formula	case	functional	H–F distance (bond formed in the reaction) [Å]	H–F Mayer BO (bond made in the reaction)
the product complex of the gas-phase protolysis PtF6 + N2H4 → Pt(NH2NH)F5 + HF	triplet	ωB97X-D3(BJ)	0.95	0.89
initial complex formed between ZrF4 and H2O2 in the gas phase before protolytic cleavage to Zr(OOH)F3 and HF	singlet	ωB97X-D3(BJ)	1.89	0.04